First-principles data

PET-OMat-S (machine-learned potential) gives MnPb2 (space group I4/mcm) (remark: not the ground state) a formation energy per atom of 0.2 eV/atom. rev-vdW-DF2 gives Cu5Au (space group C2/m) (remark: doubtful: it includes the strain energy of another functional's geometry) a formation energy per atom of 0.0 eV/atom. PBEsol+D3 predicts that AuNaK<sub>2</sub>O (space group P4/mmm) has a formation energy per atom of -0.7 eV/atom. rVV10 gives ordered VS<sub>1.5</sub>Te<sub>0.5</sub> (space group P3m1) a formation energy per atom of -0.8 eV/atom. GGA-PBEsol predicts that BiAg<sub>3</sub>Se<sub>4</sub> (space group I-42m) has a formation energy per atom of 0.0 eV/atom. GGA-PBEsol predicts that InGaAl2P4 (space group Amm2) has a formation energy per atom of -0.4 eV/atom. HSE predicts that RhEuSi (space group P4/nmm) (remark: doubtful: it relaxed to a cell whose proportions differ from the given one's by over 8%) has a formation energy per atom of -1.0 eV/atom. r²SCAN predicts that AlGaPd (space group F-43m) has a formation energy per atom of -0.5 eV/atom. GGA-PBEsol gives SrSc2HfO6 (space group P-3m1) a formation energy per atom of -3.3 eV/atom. HSE gives Al<sub>3</sub>Ir<sub>4</sub>W (space group P4/mmm) a formation energy per atom of -0.9 eV/atom. r²SCAN+D3(BJ)+SOC gives Hf3TaC (space group Pm-3m) a formation energy per atom of -0.3 eV/atom. PET-OMAD-S (machine-learned potential) predicts that Al<sub>3</sub>InN<sub>3</sub>P (space group Pm) has a formation energy per atom of -0.8 eV/atom. OFR2 gives WNi2Al (space group P63/mmc) a formation energy per atom of -0.2 eV/atom. HSE predicts that MoTa<sub>5</sub> (space group Cmmm) has a formation energy per atom of -0.1 eV/atom. r²SCAN+SOC gives ZnRuNbHf (space group I4/mmm) a formation energy per atom of -0.3 eV/atom. r²SCAN gives Mg<sub>3</sub>Cd<sub>2</sub>S<sub>2</sub>Te<sub>3</sub> (space group R3m) a formation energy per atom of -1.0 eV/atom. r²SCAN+D3(BJ) gives ordered Cs<sub>0.2</sub>Rb<sub>0.8</sub>F (space group C2/m) (remark: doubtful: it includes the strain energy of another functional's geometry) a formation energy per atom of -2.9 eV/atom. vdW-DF3-opt1 gives GeSi<sub>3</sub>C<sub>3</sub>Sn (space group Cm) a formation energy per atom of 0.3 eV/atom. GGA-PBEsol predicts that Ti<sub>6</sub>N (space group P-31m) has a formation energy per atom of -0.6 eV/atom. r²SCAN gives ordered SnSe<sub>0.5</sub>Te<sub>0.5</sub> (space group Pmmn) a formation energy per atom of -0.3 eV/atom. r²SCAN gives MoTaCN (space group Pmm2) a formation energy per atom of -0.8 eV/atom. N12 gives TiCdCu2S4 (space group I-42m) a formation energy per atom of -0.6 eV/atom. HSE predicts that HgCd<sub>3</sub>S<sub>2</sub>Se<sub>2</sub> (space group Pmm2) has a formation energy per atom of -0.6 eV/atom. PET-OMat-S (machine-learned potential) gives Co<sub>3</sub>Fe<sub>6</sub>SiGe<sub>2</sub> (space group C2/m) a formation energy per atom of -0.2 eV/atom. optPBE-vdW predicts that Na<sub>2</sub>Mg<sub>2</sub>SbBi (space group P4mm) has a formation energy per atom of -0.5 eV/atom. SOGGA gives Sn<sub>2</sub>F<sub>3</sub>I (space group Cmcm) (remark: doubtful: it includes the strain energy of another functional's geometry) a formation energy per atom of -1.9 eV/atom. HSE gives BiLi<sub>2</sub>NaI<sub>6</sub> (space group R3) a formation energy per atom of -1.1 eV/atom. r²SCAN+SOC gives InTaF<sub>6</sub> (space group Fm-3m) a formation energy per atom of -3.1 eV/atom. r²SCAN predicts that ZnCa<sub>2</sub>PAs (space group Cmc2<sub>1</sub>) has a formation energy per atom of -1.2 eV/atom. HSE gives CuIrLa (space group Imma) a formation energy per atom of -0.5 eV/atom. MACE-MPA-0 (machine-learned potential) predicts that Sn<sub>2</sub>Al<sub>3</sub>RhY<sub>3</sub> (space group P-62m) has a formation energy per atom of -0.8 eV/atom. MACE-MPA-0 (machine-learned potential) gives ScIrPdIn (space group I-4m2) a formation energy per atom of -0.7 eV/atom.